Formula & Space group & System & Theory & Remark & Result \\
\hline
TiMnRhSn & F-43m & neutral Ti vacancy, 32-atom cell, from the pure elements & r2SCAN meta-GGA & doubtful: it includes the strain energy of another functional's geometry & formation energy 2.16 eV \\
Ti3GaC & Cmmm & neutral C vacancy, 30-atom cell & BEEF-vdW & - & density of states within about 0.4 eV of the Fermi level 0.832 states/eV per atom \\
Co2Ag3Cu & P3m1 & (11-20) surface, 6.7 Å film & DFT (PBEsol) & - & density of states within about 0.2 eV of the Fermi level 0.894 states/eV per atom; spin polarisation near the Fermi level -61.32 %; largest spin moment on one atom 1.794 μB \\
Mg2 S5 Zn3 & Imm2 & sulfur-site selenium (Se_S) (next to 3 Mg and 1 Zn), 1 in 15 & r2SCAN0 & - & calculated widest gap near the Fermi level 4.646 eV; calculated gap between filled and empty levels 4.646 eV \\
Co8 Sc3 Sn1 & P3m1 & - & PBEsol+DMFT & - & largest lasting moment of a d shell in the paramagnet 0.499 μB; largest instantaneous moment of a d shell 1.515 μB \\
Ba2 Na1 O6 Ru1 & - & (110) film, about 12 Å thick & r2SCAN meta-GGA & - & work function 4.74 eV \\
RbLi2InCl6 & R-3 & neutral Cl vacancy, 30-atom cell & DFT-LDA & - & net spin moment of the cell 1 μB; largest spin moment on one atom 0.460 μB \\
(10-10)-oriented Mg3 Rh4 V1 surface & R-3m & 6.2 Å film & rev-vdW-DF2 & - & work function 4.09 eV \\
Cu1 Se4 Ta4 Te4 & I-4m2 & tantalum-site niobium (Nb_Ta), 1 in 8 & DFT (PBEsol) & - & substitution energy -0.24 eV \\
H2 O5 V2 & C2/m & - & r2SCAN meta-GGA & - & volume 9.3 Å³ per atom \\
As4 Be1 Cd1 Pb1 Sn1 & C2 & - & PET-OMAD-S (machine-learned potential) & - & energy of mixing from BeCdSn2As4 and BeCdPb2As4 in the I-4 structure 7.322 meV/atom \\
Hf1 Ni2 Si4 Ti3 & Amm2 & - & r2SCAN meta-GGA & - & density of states within about 0.4 eV of the Fermi level 0.493 states/eV per atom; shear modulus (Hill average) 108.2 GPa; Young's modulus (Hill average) 268.0 GPa; energy of mixing from Ti2NiSi2 and Hf2NiSi2 in the P4/mbm structure 1.994 meV/atom; Poisson's ratio (Hill average) 0.238; longitudinal speed of sound in a polycrystal 6.981 km/s \\
Al5 Ga2 P7 & R3m & phosphorus-site selenium (Se_P) (site 5 of 7), 1 in 21 & PET-OMat-S (machine-learned potential) & - & substitution energy 0.11 eV \\
Ge1 S1 & - & germanium-site aluminum (Al_Ge) in a sheet, 1 in 16 & HSE06 hybrid DFT & doubtful & ionization energy 5.18 eV \\
Fe2 Ga2 S5 & - & iron-site indium (In_Fe) in a sheet, 1 in 8 & HISS & not the ground state & net spin moment of the cell 27.22 μB; largest spin moment on one atom 3.611 μB \\
Ge4 Ir3 La2 Mg1 & P-4m2 & - & r2SCAN meta-GGA & - & density of states within about 0.4 eV of the Fermi level 0.553 states/eV per atom \\